First-principles data

formula, system, method, remark, d_min(Cu–Cu) [Å], longest Cu–Cu bond length [Å], d(Cu–W_ads) [Å]
clean Cu(111), "surface Cu atom (bonded to 9 Cu, and to W of the adsorbate; 0.1 Å above the adsorbate-free surface's top heavy atom; one of 3 alike) beside the adsorbed product of the step WCl4* → WCl3* + Cl* (earlier: WCl5 dissociates at its bond to Cl), θ = 1.14 nm⁻²", r2SCAN+rVV10, the product may have lower forms, 2.47, 2.58, 2.98